Calculations on InAlSi<sub>2</sub>O<sub>7</sub> in C2, monoclinic with SevenNet-l3i5 (machine-learned potential) yield an enthalpy of formation of -2.54 eV atom⁻¹. With r2SCAN, we obtain for Rh<sub>3</sub>WTi<sub>2</sub> in P4/mmm, tetragonal a calculated density of 11.13 g cm⁻³, an average nearest-neighbor distance ⟨d<sub>NN</sub>⟩ of 2.695 Å, a lattice parameter along the a axis of 2.840 Å, a lattice constant c of 10.89 Å and an average distance from the W site to its 12 nearest neighbors of 2.779 Å. Calculations on TiHf<sub>2</sub>S<sub>6</sub> in P-3m1, trigonal (+1% biaxial strain parallel to (0001)) with MACE-MPA-0+D3(BJ) (machine-learned potential) yield a V/N of 21.0 Å3/atom. Calculations on Be<sub>3</sub>CdSeTe<sub>3</sub> in Amm2, orthorhombic with r2SCAN (remark: without LO-TO splitting) yield a top zone-centre optical mode of 501 cm-1. With r²SCAN+D3(BJ), we obtain for HfS<sub>6</sub>SnTi in R3 an electron effective mass of 0.85 m0. Calculations on VReB<sub>2</sub> in Amm2, orthorhombic with PET-OMat-S (machine-learned potential) yield an enthalpy of formation of -0.56 eV atom⁻¹. Calculations on SnGe<sub>7</sub>C<sub>2</sub> in I-4m2, tetragonal (under biaxial strain of +2% in the (100) plane, other dimensions fixed) with PBEsol yield a calculated bandgap of 0.00 eV. With r²SCAN+D3(BJ), we obtain for LaBa<sub>2</sub>O<sub>3</sub>F in P4/nmm, tetragonal an enthalpy of formation of -3.34 eV atom⁻¹. With r2SCAN, we obtain for Mg2Zn3Se4Te in Imm2 (at 4 GPa) a largest Zn–ligand distance in the first coordination shell of 2.561 Å and a dilatation ΔV/V of -6.153 %. Calculations on Ni2CuAl in I4/mmm (-0.5% biaxial strain in the (001) plane) with rev-vdW-DF2 yield a DOS within ~0.2 eV of E<sub>F</sub> of 0.331 states/eV per atom, an average electron speed at the Fermi level of 6.743 10⁵ m/s, a total energy per atom referenced to zero strain of 0.314 meV per atom and an average in-plane stress (σ<sub>xx</sub> + σ<sub>yy</sub>)/2 (tensile > 0) of -0.641 GPa. With B1WC, we obtain for ZnSrBaAs<sub>2</sub> in Cmc2<sub>1</sub>, orthorhombic a calculated E<sub>g</sub> (direct) of 1.114 eV. With PBEsol, we obtain for Sn<sub>2</sub>NaCsSb<sub>2</sub> in P-3m1, trigonal an enthalpy of formation of -0.26 eV atom⁻¹. Calculations on MgZr<sub>2</sub>ScN in P4/mmm, tetragonal (in the ScZr<sub>2</sub>ZnN lattice) with HSE06 yield a calculated bandgap of 0.00 eV. With HISS, we obtain for Pd5In in P-62m a DOS within ~0.2 eV of E<sub>F</sub> of 0.359 states/eV per atom. Calculations on Zn<sub>2</sub>Mg<sub>3</sub>Cu in Amm2, orthorhombic with r2SCAN yield a calculated density of 4.225 g cm⁻³, an average nearest-neighbor distance ⟨d<sub>NN</sub>⟩ of 2.630 Å, a lattice parameter along the a axis of 4.348 Å, a lattice parameter b of 8.361 Å, a lattice constant c of 5.779 Å and an average distance from the Cu site to its 12 nearest neighbors of 2.905 Å. Calculations on Ag<sub>2</sub>Sb in C2/c, monoclinic with PBEsol yield an enthalpy of formation of 0.08 eV atom⁻¹. Calculations on HgMgLiSb in F-43m, cubic with LDA yield a V/N of 20.5 Å3/atom. Calculations on BeAg2TiS4 in I-42m (-2% uniaxial strain along [100]) with r2SCAN yield a V/N of 20.1 Å3/atom. With LDA, we obtain for Hf2Ti3Ir in R-3m a DOS within ~0.2 eV of E<sub>F</sub> of 1.270 states/eV per atom. With PBEsol, we obtain for GaCuPdIr in F-43m, cubic (-2% biaxial strain parallel to (001)) a V/N of 13.2 Å3/atom. With MS1, we obtain for Y<sub>2</sub>CaGeO<sub>6</sub> in R-3, rhombohedral a V/N of 12.8 Å3/atom. Calculations on Al<sub>2</sub>CTe in I-42d, tetragonal with r2SCAN yield a single-crystal elastic constant C13 of 75.82 GPa, a single-crystal elastic constant C33 of 135.4 GPa, a single-crystal elastic constant C44 of 87.28 GPa, a Poisson's ratio from the Hill-averaged bulk and shear moduli of 0.243, an aggregate compressional wave velocity V<sub>P</sub> of 6.394 km/s and a transverse sound velocity v<sub>t</sub> of the polycrystalline aggregate of 3.728 km/s. Calculations on PtAg<sub>5</sub> in Cmmm, orthorhombic with PBEsol yield a V/N of 16.3 Å3/atom. Calculations on Al<sub>2</sub>FeSi in P6<sub>3</sub>/mmc, hexagonal with HSE06 yield a DOS within ~0.2 eV of E<sub>F</sub> of 0.229 states/eV per atom. With r²SCANh, we obtain for PbZnLi<sub>2</sub>O<sub>4</sub> in I-42m, tetragonal (in the Li<sub>2</sub>CdPbO<sub>4</sub> lattice) a calculated bandgap of 1.61 eV. With Stillinger-Weber (force field), we obtain for tetragonal S1 Se1 Te2 Zn4 in #111 a G<sub>Hill</sub> of 32.84 GPa, a Hill Young's modulus E<sub>H</sub> of 86.93 GPa, a single-crystal elastic constant C11 of 121.8 GPa, a single-crystal elastic constant C12 of 73.37 GPa, a single-crystal elastic constant C13 of 62.61 GPa and a single-crystal elastic constant C33 of 103.6 GPa. With HSE06, we obtain for Al<sub>3</sub>Co<sub>2</sub>Ag in P4/mmm, tetragonal a V/N of 12.9 Å3/atom. Calculations on CsCaBrCl2 in P4/mbm with PBEsol yield a static dielectric constant of 8.9. Calculations on MgHgZn2Se4 in R3m (on the lattice of MgHgZn2S4) with optB88-vdW yield a calculated E<sub>g</sub> (direct) of 0.631 eV. With EAM (force field), we obtain for AlAgTa<sub>2</sub> in I4/mmm, tetragonal (remark: doubtful: it relaxed to a cell whose proportions differ from the given one's by over 8%) a V/N of 17.5 Å3/atom. With HSEsol, we obtain for In<sub>3</sub>NSb<sub>2</sub> in I-4m2, tetragonal (remark: without LO-TO splitting) a top zone-centre optical mode of 349 cm-1. With PBEsol, we obtain for In<sub>2</sub>AsN in P4/mmm, tetragonal (P = 8 GPa) a DOS within ~0.2 eV of E<sub>F</sub> of 0.391 states/eV per atom and an average electron speed at the Fermi level of 5.699 10⁵ m/s.